At the transition-state theory on ωB97M-V//r2SCAN+rVV10 level, H2 adsorbed on amorphous Ta2O5 with 4.7 OH per nm², carrying the product of O-H* + Ru(dmbd)(CO)3 → O-Ru(CO)3(dmbd·H)* (1.27 nm² periodic slab, gas held at 10 Pa) (remark: not checked against measurements; one patch of a glass that a learned potential made; the precursor's own reaction is doubtful; the slab has a lower form) shows a log10 of the equilibrium fractional coverage by the intact molecule at 250 °C, ignoring reactions of -7.0. At the HSE06 + Boltzmann transport with a constant mean free path level, hafnium lead carbide MAX phase (crystal structure from r2SCAN) (remark: not checked against measurements) shows a transverse orbital magnetoresistance ratio averaged over three axes for field times mean free path of 100 T nm of 1.5 %, a transverse orbital magnetoresistance ratio averaged over three axes for field times mean free path of 1000 T nm of 39 %, an ordinary (orbital) longitudinal magnetoresistance averaged over three axes at a field–mean-free-path product of 100 T nm of 0.78 % and an ordinary (orbital) longitudinal magnetoresistance averaged over three axes at a field–mean-free-path product of 1000 T nm of 12 %. According to r2SCAN + T-matrix and Boltzmann transport, a P interstitial defect in zinc-blende boron nitride (N_defect = 1e20 cm^-3, charge state +3, free-carrier scattering omitted) (remark: this method missed its lab check on dopants that give free carriers; the defect's scattering is probably a little low) has a κ_lat at room temperature with boundary scattering (L = 20 nm) of 46.9 W/m-K, a κ_lat at room temperature with boundary scattering (L = 100 nm) of 94.8 W/m-K and a κ_lat at room temperature with boundary scattering (L = 1000 nm) of 158 W/m-K. At the RPBE on r2SCAN geometries level, an Ag interstitial defect in cobalt disilicide (Fm3̄m) (remark: not checked against measurements; it pushes an atom of Co off its site) shows a solution energy of Ag relative to bulk Ag of 2.30 eV.